Computed values

HSE06-D3(BJ)//r2SCAN+rVV10 predicts that the reaction O-H* + TiCp2Me2 → O-Ti(C5H5)2Me* + CH4 (first ligand exchange) on hydroxylated (001) surface of anatase TiO2, bearing 4.7 terminal OH groups per square nanometre (slab model with a 1.28 nm² lateral cell) (remark: r2SCAN+rVV10 missed its lab check on barriers) has an E_a from the adsorbed state of 0.41 eV, an E_TS relative to separated reactants of -0.53 eV, a barrier for the back reaction of the adsorbed products of 2.17 eV and a max(E_j − E_i) over all states i and later states j of the reaction path, including the desorbed state of 0.41 eV.
r2SCAN+rVV10 gives Li/Hf co-doped rocksalt AlN with 8.33% Li and 16.7% Hf on the cation sites (fully relaxed, single Al36Hf8Li4N48 SQS) an ECN of N of 5.7 and an average first-shell bond length of N of 2.065 angstrom.
PBEsol gives the band of the symmetric C-H stretch of CH3 bonded to C (one mode per cell) at the reacting site after the step O-SiMe3* + ZnEt2 → O-ZnEt* + SiMe3Et (earlier: SiMe3(NMe2) binds at O-H and loses NMe2 as HNMe2) on hydroxylated α-Al2O3(0001) with a bridging OH density of 15.3 nm⁻² (computational cell 1.4 nm² in area) (remark: not checked against measurements; another conformer than in r2SCAN+rVV10; the product may have lower forms) an IR intensity per cell with the field normal to the surface of 7.3 km/mol.
HSE06 predicts that Mn on Ga's site next to interstitial F in wurtzite GaN (P63mc) (charge +2, spin 1/2, about Cs symmetry, nucleus: Ga with 4 N at 1.93 to 2.00 Å, 3.21 Å from the atom with the most spin, mean of 2 alike) (remark: may be spin-contaminated; the isotropic part lacks core polarization) has a gallium-69 contact hyperfine constant of 36.1 MHz and a Ga-69 dipolar hyperfine constant A_dip (A∥ = A_iso + 2A_dip) of 1.75 MHz.
a collision-limit estimate on PBE0-D3(BJ) predicts that the gas-phase reaction Mo(CO)5(PH3) → Mo(CO)5 + PH3 (remark: not checked against measurements) has an upper limit of log10 k∞ (k∞ in s⁻¹) at 200 °C of 1.3, an upper limit of log10 k∞ (k∞ in s⁻¹) at 300 °C of 4.2 and an upper limit of log10 k∞ (k∞ in s⁻¹) at 400 °C of 6.1.
rev-vdW-DF2 predicts that atomic Cl on RuSi(110) (CsCl structure, Ru/Si termination) precovered with 13.4 O nm⁻² (slab area 0.97 × 10⁻¹⁴ cm² per cell) (remark: the surface itself rearranges; the layer rearranges into a higher form than its reference, and a lower one may exist; an adsorbed state may be short-lived; the layer has a lower arrangement that the search missed; may include a further rebuilding of the surface) has a minimum bond length from adsorbed-species chlorine to surface silicon of 2.03 angstrom.
harmonic transition-state theory on rev-vdW-DF2 predicts that the reaction Ni(CH2CHCH2)* → Ni* + CH2CHCH2* on Si-terminated NiSi2(111) precovered with 15.6 Ni per nm² (slab area 1.15 × 10⁻¹⁴ cm² per cell) (remark: this method missed its lab check on clean surfaces' barriers; the saddle has no imaginary mode on a rigid slab; DFT didn't follow the whole path) has a lg(k_fwd/s⁻¹) at 200 °C of 0.1, a lg(k_fwd/s⁻¹) at 300 °C of 2.1, a lg(k_fwd/s⁻¹) at 400 °C of 3.6 and a log10 k_b (s⁻¹ per site, unit coverages) at 300 °C of 7.6.
r2SCAN predicts that the carbon–vacancy pair moving on the oxygen sublattice in zircon-type ZrSiO4 (path: the lowest for long-range travel, charge -2) (remark: not checked against measurements) has a migration energy of 4.00 eV, a ΔV_m (> 0 if the migration barrier rises under compression) of -10.6 Å^3, a rate of change of the diffusion barrier with equibiaxial tensile strain in the (001) plane of 363 meV/% and a dE_m/dε (uniaxial stress ∥ [100], tensile ε > 0) of 174 meV/%.
r2SCAN+rVV10 predicts that an S atom (in F2S; bonded to 2 F, and to 2 N of the surface) of reacted SF6 (split into F2S (on N) and 4 × F (on Si)) on beta-Si3N4 (0001) (clean surface) (adsorbate coverage of 0.67 per nm²) (remark: the surface is metastable, as it has a lower form; other products may be lower) has a shortest S–F bond length of 1.54 angstrom, a maximum S–F bond length of 1.57 angstrom, a d_min(S_ads–N_surf) of 1.47 angstrom, a longest S–N bond length to the surface of 1.49 angstrom and a height above the topmost non-hydrogen atom of the adsorbate-free surface of 1.0 angstrom.
HSE06 predicts that Zn replacing Al near the interface of an amorphous Al2O3 layer on amorphous In3GaZn2O8 (site in the amorphous Al2O3 film, 1.2 Å off interface 2, CN = 4 (O)) (remark: one site in one model; involves a charge at which the stack's own anions bond to each other; this method missed its lab check) has a U_eff (q = 0) of -0.21 eV.
harmonic transition-state theory on r2SCAN+rVV10//rev-vdW-DF2 predicts that dissociation of CO from adsorbed Ir(acac)(CO)2, leaving Ir(acac)(CO)* and CO*, on Ir(211) with 2.2 Si per nm² precovered (1.82 nm² cell, acac: acetylacetonate) (remark: the same calculation in rev-vdW-DF2 missed its lab check on clean surfaces' barriers; may be too fast, as any rise to the separated fragments isn't counted) has a lg(k_fwd/s⁻¹) at 200 °C of 12.8, a lg(k_fwd/s⁻¹) at 300 °C of 12.9, a lg(k_fwd/s⁻¹) at 400 °C of 13.0 and a log10 of the reaction probability per gas-surface collision at 300 °C of 0.0.
HSE06 predicts that La_{Hf}-C_{O} in monoclinic HfO2 (P2_1/c) (lowest-energy configuration for each charge state) (remark: not checked against measurements) has a relaxation volume in charge state -2 with the Fermi level at the valence band maximum of 20.6 Å^3 and an Ω_rel for q = -2 with E_F at the conduction-band minimum of 20.5 Å^3.
r2SCAN gives near-interfacial V_O (N added) in Al2O3/Ge(001) (depth 0.4 Å into a-Al2O3 above interface 1, the upper Ge(001) face) (remark: one site in one model; includes a wider rearrangement of the stack; the carrier is trapped on other atoms nearby; its rebonding leaves an atom further out short of a bond; not checked against measurements) a detachment energy of nitrogen as a free atom, with the charge state staying at -1 of 5.82 eV.
r2SCAN predicts that V_{O}-F_{O} in α-quartz SiO2 (total magnetic moment 0 μB for q = +3 and 1 μB for q = +2, metastable configuration at q = +3) (remark: one charge is never the lowest (negative U); the pair isn't bound at some charges; an unsure charge correction; one vibration describes it poorly; such values missed their lab check) has an effective vibrational energy ħΩ of the charge +3 state along the +3/+2 configuration coordinate of 28 meV, a Huang–Rhys factor in charge state +2, starting from the geometry of charge state +3 of 69 and an effective vibrational energy ħΩ of the charge +2 state along the +3/+2 configuration coordinate of 42 meV.
RPBE//rev-vdW-DF2 gives the reaction Ni(EtCp)2(g) + 37/2 O2(g) → Ni(s) + 14 CO2(g) + 9 H2O(g) (remark: this method missed its lab check, putting depositions too far uphill) a reaction energy (electronic) of -76.09 eV, a Gibbs free energy of reaction at 200 °C and 1 bar partial pressure of each gas of -77.50 eV, a Gibbs free energy of reaction at 300 °C and 1 bar partial pressure of each gas of -77.88 eV and a Gibbs free energy of reaction at 400 °C and 1 bar partial pressure of each gas of -78.28 eV.
HSE06 on r2SCAN geometries gives heavily aluminum-doped ZnSe (F-43m, 1.4×10²¹ dopant atoms/cm³ on 6.25% of the zinc sites) (regularly spaced neutral dopants, constrained to the pristine r2SCAN cell, no SO coupling) (remark: not checked against measurements) an electron Fermi energy (E_F − E_c) from the unperturbed host band structure at the same carrier concentration of 1.405 eV and a N(E_F) of the undoped host with rigid bands filled to the same electron concentration of 5.7e+21 per eV per cm³.